DFT results

| Compound | Space group | System | Method | Shortest Sc–Te bond length, q = 0 [Å] | Displacement of Sc from the lattice site in charge state 0 [Å] |
|---|---|---|---|---|---|
| BiSbTe3 | P2/m | Sc on Sb's site, an ordered alloy | DD-RSH-CAM | 2.95 | 0.17 |